First-principles data

Formula & Space group & System & Functional & Remark & Result \\
\hline
IrCaSi$_{3}$ & I4mm & relaxed using the r2SCAN functional & DFT (r2SCAN) & - & product ρλ of resistivity and mean free path (constant mean free path, along a) 17.3 ×10⁻¹⁶ Ω m²; product ρλ of resistivity and mean free path (constant mean free path, along c) 13.1 ×10⁻¹⁶ Ω m²; product ρλ of resistivity and mean free path (constant mean free path, from the conductivity's mean over directions) 15.6 ×10⁻¹⁶ Ω m² \\
SiO2 on Si(001) (model 2) & - & model's 3 Si atoms bonded to three Si and one H in the Si in a stack & PBEsol on HSE06 geometries & atoms' shifts narrowly missed their lab check; one small model of the interface; the frozen core made Si's shifts 12% too large in test molecules & mean initial-state Si 2p binding-energy shift (relative to the mean line inside the Si) -0.28 eV; lowest initial-state Si 2p binding-energy shift (relative to the mean line inside the Si) -0.42 eV; highest initial-state Si 2p binding-energy shift (relative to the mean line inside the Si) -0.21 eV \\
4H-SiC & P63mc & Y on Si's site, in its lowest form at each charge & DFT (r2SCAN) & not checked against measurements & relaxation volume (charge -1, Fermi level at the valence band top) 15.0 Å³; relaxation volume (charge -1, Fermi level at the conduction band bottom) 14.6 Å³; slope of the formation energy with tensile biaxial strain in the (001) plane (charge -1, Fermi level at the valence band top) -406 meV/%; slope of the formation energy with tensile strain under uniaxial stress along [100] (charge -1, Fermi level at the valence band top) -162 meV/% \\
AgBa & Pnma & relaxed using the r2SCAN functional, b the shortest axis and a the longest & PBEsol + Boltzmann transport with a constant relaxation time & the same calculation in r2SCAN missed its lab check on Hall coefficients for a constant mean free path; the mean Hall coefficient's sign depends on the scattering that is assumed & ordinary weak-field Hall coefficient at 295 K (negative if electron-like) (field along a) 5.25 ×10⁻¹⁰ m³/C; ordinary weak-field Hall coefficient at 295 K (negative if electron-like) (field along b) -9.37 ×10⁻¹⁰ m³/C; ordinary weak-field Hall coefficient at 295 K (negative if electron-like) (field along c) 8.48 ×10⁻¹⁰ m³/C; ordinary weak-field Hall coefficient at 295 K (negative if electron-like) (averaged over directions) 1.45 ×10⁻¹⁰ m³/C \\
In DB (neighbors: 2 As, 1 O) near the HfO$_{2}$/InAs(001) interface (In-terminated InAs) & - & d = 0.2 Å into InAs, measured from interface 1 (HfO$_{2}$ on the upper, cation-terminated (001) face of InAs) & DFT (r2SCAN) & one site in one model; one charge is only metastable; the same calculation in HSE06 failed its lab check on Si and SiC & transition level above valence band of InAs (+1/0) 0.73 eV; transition level above valence band of InAs (+1/-1) 0.75 eV; transition level above valence band of InAs (0/-1) 0.77 eV \\
the reaction Ru(C2H5)Cp(CO)2* → RuCp(CO)2* + C2H5* on Ru(0001) precovered with 5.0 O per nm² & - & 1.59 nm² cell & harmonic transition-state theory on rev-vdW-DF2 & this method missed its lab check on clean surfaces' barriers; may be too fast, as any rise to the separated fragments isn't counted & log10 of the forward rate constant in s⁻¹ (200 °C) 6.4; log10 of the forward rate constant in s⁻¹ (300 °C) 7.5; log10 of the forward rate constant in s⁻¹ (400 °C) 8.3; log10 of the reaction probability per collision from the gas (300 °C, if the layer doesn't block it) 0.0 \\
non-crystalline RuO$_{2}$ skin on Ru(0001) carrying 3.8 OH groups per nm² (native oxide of ruthenium, modelled) & - & reaction O-H* + Ru(tmm)(CO)3 → O-Ru(CO)3(tmm·H)* (Ru(tmm)(CO)3 = tricarbonyl(trimethylenemethane)ruthenium), 10 Pa gas pressure, 1.57 nm² cell & transition-state theory on r²SCAN+rVV10 & this method missed its lab check on sticking probabilities; a lower path may exist; one patch of a glass that a learned potential made & log10 of the reverse rate constant in s⁻¹ (250 °C) 1.3 \\
amorphous Ga-Zn oxide (Ga:Zn = 5:1) & - & Ga atom (bonded to 4 O; 3.49 Å from the defect) at an O vacancy holding one H (charge -1; as H on metal; the missing O was bonded to 3 Ga; nearest metals Ga at 1.6 Å, Ga at 1.8 Å, Ga at 2.1 Å, Ga at 3.4 Å and Ga at 3.4 Å) & HSE06 on r²SCAN geometries & such values missed their lab check; a learned potential made the glass; metals trap two of the electrons, and in HSE06 such forms are almost never as stable as charge +1 & quadrupole coupling C_Q of ⁷¹Ga 21.7 MHz \\
Cr/1T-HfSe$_{2}$ monolayer with one upper-face Se monovacancy (one Cr atom, no substrate) & - & adsorption site on approach from below & r²SCAN+rVV10 & this method missed its lab check & height above the sheet's mid-plane -2.20 Å \\
isobutene adsorbed on α-cristobalite SiO2(101) with 4.9 single silanols per nm² & - & coverage 0.61 per nm², intact & r²SCAN+rVV10 & this method missed its lab check & adsorption energy (negative if bound) -0.53 eV \\
pristine TiN(100) & - & reaction [C6H6N]* + WCl5 → Cl* + [C6H6N]WCl4 at a full inhibitor layer of aniline (bound by aniline → C6H6N* + ½ H2; 4.5 per nm²), 1.78 nm² surface unit cell & r²SCAN+rVV10 & not checked against measurements; the separated products may be too high & reaction energy (from the separated reactants to the separated products) -0.49 eV \\
SiO$_{2}$/GaN (polar faces) & - & Ga atom (bonded to 4 N at 1.94 to 1.97 Å; 4.9 Å from the defect's centre; 5.9 Å into the GaN from the interface at the Ga face (0001) of GaN) at interstitial H (charge -1; 5.2 Å into the GaN from the interface at the Ga face (0001) of GaN) in a stack & HSE06 ΔSCF & atoms' shifts narrowly missed their lab check; one small model of the interface & core-level Ga 2p binding-energy shift (relative to the mean line inside the GaN without the defect) -0.32 eV \\
OH* dissociation to H* + O* over the Si-terminated C54-TiSi$_{2}$(111) slab & - & - & rev-vdW-DF2 & not checked against measurements & reaction energy (each species adsorbed separately) -0.53 eV \\
free-standing h-BN monolayer with one B vacancy, the 3 atoms bordering it swapped for O, plus one Sr adatom & - & in its adsorbed configuration & r²SCAN+rVV10 & - & Bader charge of Sr 0.34 e; Hirshfeld moment of Sr 0.00 μB; net spin moment 0 μB; shortest Sr-O distance 2.70 Å \\
polar orthorhombic (Pca21) HfO2 with Ce on 12.5% of the cation sites, with the dopants filling adjacent cation planes in turn, normal to the polar phase's c axis & - & stress-free, Hf28Ce4O64 cell, uniform polarization reversal with oxygen crossing the cation planes, through Pbcm & r²SCAN+rVV10 & - & volume per cation site (at the transition state) 33.27 Å³; calculated band gap (at the transition state) 2.4 eV \\
a free-standing (101) film of 8 cation layers cut from polar orthorhombic (Pca21) HfO2 & - & polar axis c, with 3 NH3 taken up on each face per 36 Å² cell & LDA on r²SCAN+rVV10 geometries & not checked against measurements & energy of the crystal that it was cut from relative to the bulk monoclinic (P21/c) phase 48.6 meV per cation \\
otherwise H-terminated Si(110) & - & band of the bend of SiH bonded to three Si (2 modes per cell) at the reacting site before the step SiH2Cl* → SiH* + HCl(g) (at two bonded surface atoms (Ge-SiH2Cl and Ge-H)), 1.3 nm² supercell & DFT-PBEsol & - & harmonic wavenumber (intensity-weighted mean) 591 cm-1 \\
pristine W(110) & - & inhibitor layer of butylsilane (bound by SiH3(nBu) → SiC4H11* + ½ H2), in-plane cell area 1.48 nm², areal density of 0.7 molecules/nm² & r²SCAN+rVV10 & - & fraction of the surface covered by the molecules' van der Waals spheres 0.23; diameter of the widest opening 8.2 Å; mean height of the molecules' top atoms above the surface 5.3 Å \\
wurtzite AlN with 4.17% Nd on the cation sublattice & - & stress-free, Al$_{46}$Nd$_{2}$N$_{48}$ SQS supercell, one configuration, monodomain & DFT (r2SCAN) & the same calculation in r2SCAN+rVV10 missed its lab check & piezoelectric constant d33 5.4 pm/V; piezoelectric constant d31 -2.2 pm/V; piezoelectric constant d15 -3.3 pm/V; piezoelectric constant d33,f of a clamped film (along c) 4.09 pm/V \\
water-solvated [V(OH)$_{3}$(H$_{2}$O)$_{3}$] complex & - & octahedral triplet, two unpaired electrons & ωB97M-V/SMD//B3LYP-D4 with no outer waters & - & HOMO energy -8.652 eV; LUMO energy (may be a diffuse state) 0.578 eV; continuum solvation energy -208.8 kJ/mol; dipole moment 10.27 D \\
gaseous CHFClI & - & name: chlorofluoroiodomethane & binary-encounter-Bethe (BEB) theory on Hartree-Fock orbitals with an ωB97M-V threshold & not checked against measurements & electron-impact ionization rate coefficient (Maxwellian electrons, kT = 2 eV) 3.3e-16 m³/s; electron-impact ionization rate coefficient (Maxwellian electrons, kT = 3 eV) 2.6e-15 m³/s; electron-impact ionization rate coefficient (Maxwellian electrons, kT = 5 eV) 1.6e-14 m³/s; electron-impact ionization rate coefficient (Maxwellian electrons, kT = 10 eV) 7.9e-14 m³/s \\
pristine RuAl(110) & - & Si atom (in BrSi; bonded to Br, and to 2 Ru of the surface) of reacted SiBr4 (split into BrSi (on Ru), 2 × Br (on Al and Ru) and Br (on Ru)), coverage = 1.00/nm2 & r²SCAN ΔSCF on r²SCAN+rVV10 geometries & its lab check passed, but had no case like this; other products may be lower & core-level Si 2p3/2 binding energy (from the Fermi level, calibrated to one measured line) 99.66 eV \\
wurtzite AlN & - & C$_{N}$–Va$_{N}$ complex, charge +3, spin 1/2, about Cs symmetry, nucleus: N with 4 Al at 1.81 to 1.92 Å, 3.05 Å from the atom with the most spin, mean of 2 alike & hybrid DFT (HSE06) & - & principal ¹⁴N hyperfine value (smallest in size) 0.00 MHz; principal ¹⁴N hyperfine value (middle in size) -0.07 MHz; principal ¹⁴N hyperfine value (largest in size) 2.46 MHz; core-polarization part of the isotropic ¹⁴N hyperfine coupling -0.66 MHz \\
Al-terminated θ-CuAl2(001) with a flat, clean surface & - & slab supercell with a 144 Å² surface area per side & DFT (r2SCAN) & not checked against measurements & fraction of reflected electrons that keep their in-plane wavevector 1; fraction of electrons reflected into another band 0.12 \\